First-principles data

Within M05, KNiSbBr2Cl4 (C2) is found to have a calculated E_gap of 3.56 eV. Within DFT-PBEsol, In2AuNi2 (P3m1) (at 8 gigapascals) is found to have an average volume per atom of 15.7 Å³ per atom.